{"formula": "amorphous HfO2 with 6.7 OH per nm²", "case": "reaction O-[C2H6ClSi]* + Hf(NMe2)4 → O-Hf(NMe2)3* + [C2H6ClSi]NMe2 (Hf(NMe2)4 = tetrakis(dimethylamido)hafnium) at a full inhibitor layer of dichlorodimethylsilane (bound by SiMe2Cl2 + H* → SiC2H6Cl* + HCl; 3.3 per nm²), less one molecule per cell,, 1.19 nm² cell, gas at 10 Pa", "xc": "transition-state theory on r2SCAN+rVV10", "remark": "not checked against measurements; an unconfirmed saddle; one patch of a glass that a learned potential made; with estimated vibrations", "log10 of the net rate per site in s⁻¹, ignoring competing reactions (150 °C)": -19.1, "log10 of the net rate per site in s⁻¹, ignoring competing reactions (250 °C)": -16.7, "log10 of the net rate per site in s⁻¹, ignoring competing reactions (350 °C)": -15.1}